DFT results

| crystal | symmetry | theory | remark | electronic density of states near the Fermi level (within about 0.4 eV) [states/eV per atom] |
|---|---|---|---|---|
| SnGe₃ | #115 | DFT-LDA | - | 0.048 |
| IrAl | #166 | vdW-DF-cx | doubtful | 0.270 |